First-principles data

With r²SCAN, we obtain for an O atom (neighbours Ga at 1.93 Å (which has 5 O), Ga at 1.94 Å (4 O), Ga at 1.97 Å (3 O), Zn at 2.25 Å (6 O); 2.79 Å from the defect) at an O vacancy holding one H (charge -1; as H on metal; the missing O was bonded to 3 Ga; nearest metals Ga at 1.6 Å, Ga at 1.7 Å, Ga at 2.1 Å, Ga at 3.2 Å and Ga at 3.6 Å) in gallium zinc oxide (amorphous, 5 Ga per 1 Zn) (remark: not checked against measurements; a learned potential made the glass; metals trap two of the electrons; without the cell's charged background, about 0.2 eV higher per unit of positive charge; with the core hole its sign may differ) an initial-state ΔBE(O 1s) vs. the O mean in the defect-free film of 0.46 eV and a change in the atom's initial-state O 1s binding energy on introducing the defect of 0.55 eV. Calculations on the reaction MoCp2Cl2* → MoCp2Cl* + Cl* on Mo(110) with harmonic transition-state theory on r2SCAN+rVV10//rev-vdW-DF2 (remark: the same calculation in rev-vdW-DF2 missed its lab check on barriers; it probably has a faster way to split; further bonds break past the saddle) yield a log10 of the forward rate constant in s⁻¹ at 200 °C of 9.6, a log10 of the forward rate constant in s⁻¹ at 300 °C of 10.1, a log10 of the forward rate constant in s⁻¹ at 400 °C of 10.5 and a log10 of the reactive uptake coefficient per gas-surface collision at T = 300 °C of 0.0. With G0W0@ωB97X-D3(BJ)//ωB97X-D3(BJ), we obtain for gaseous BCl (name: boron monochloride) a binding energy of occupied level 1, counted from the highest, with levels of like energy grouped of 10.2 eV, a binding energy of occupied level 2, counted from the highest, with levels of like energy grouped of 14.0 eV and a binding energy of occupied level 3, counted from the highest, with levels of like energy grouped of 17.4 eV. With ωB97X-D3(BJ), we obtain for the gas-phase protolysis PtH3F3 + H2 → PtH4F2 + HF (remark: a species has a lower, rearranged form) a reacting Pt-F bond length in reactant 1 of 1.92 Å, a Mayer bond order of the first reactant's reacting platinum–fluorine bond of 0.74 and a Pt partial charge in the first reactant (Hirshfeld scheme) of 0.66 e. Calculations on the Ca_{Mo} defect in 3R-MoS₂ with r2SCAN+rVV10 with HSE06 band edges yield a (0/1−) defect level above the top of the valence band of 0.21 eV, a (0/1−) defect level below the bottom of the conduction band of 1.22 eV, a (1−/2−) defect level above the top of the valence band of 0.73 eV and a (1−/2−) defect level below the bottom of the conduction band of 0.69 eV. Calculations on the Si_{S} defect in zinc blende ZnS with DD-RSH-CAM yield a zero-phonon energy for hole capture at a centre of charge -1 of 2.36 eV, a Franck-Condon shift dFC for capture of a hole by a center of charge -1 of 0.51 eV, a mean phonon energy of the q → q + 1 hole-capture transition with q = -1 of 26 meV, a lower-bound estimate of the Huang–Rhys parameter S for hole trapping in charge state -1 of 19.6, a crossing-point barrier for nonradiative multiphonon hole capture by the center in charge state -1 of 1.69 eV and a luminescence band maximum for radiative capture of a hole by the defect with charge -1 of 1.85 eV. With HSE06 on r2SCAN geometries, we obtain for a Ga atom (bonded to 5 O at 1.86 to 2.09 Å) in indium gallium oxide (amorphous, 1 In per 2 Ga) (quenched, defect-free, sample ID 8) (remark: such values missed their lab check; a learned potential made the glass) a ⁷¹Ga quadrupolar coupling constant C_Q of 12.7 MHz. With LAK on r2SCAN geometries, we obtain for an O atom (bonded to 1 In, 1 Ga and 2 Zn; 3.21 Å from the defect) at an O vacancy (charge 0; the missing O was bonded to 2 Ga and 1 Zn; nearest metals Ga at 1.0 Å, Ga at 2.0 Å, Zn at 2.4 Å, Zn at 3.1 Å and Zn at 3.6 Å) in amorphous In-Ga-Zn oxide (In:Ga:Zn = 1:3:6) (remark: such values missed their lab check; a learned potential made the glass; the sign means little, as η is near 1) a ¹⁷O quadrupole coupling constant (C_Q) of -2.60 MHz.